Sc3InO6 (space group R-3), Pb substituting for Sc (site 1 of 2), 1 in 12 by MACE-MPA-0 (machine-learned potential) => substitution energy 7.39 eV
manganese telluride (MnTe₂) (space group #164), two-dimensional crystal, 1-layer by LDA => work function 4.85 eV
(010) intermetallic YPd₆Zn₅ surface (space group #65), 12.3 Å thick film by PET-MAD-S 1.6 (machine-learned potential) => surface energy 1.36 J/m2
AgGaSO (space group #24) by revTPSS (remark: doubtful: it includes the strain energy of another functional's geometry) => energy of mixing from AgGaS2 and AgGaO2 in the I-42d structure 13.02 meV/atom